First-principles data

Compound & Case & Theory & r_max(C–O), adsorbate-internal bonds [angstrom] & C–H bond length in the adsorbate [angstrom] \\
\hline
MoO2(acac)2 on Mo(321) bearing 7.8 H per square nanometre & 1.67 nm² cell, acac: acetylacetonate & rev-vdW-DF2 & 1.40 & 1.15 \\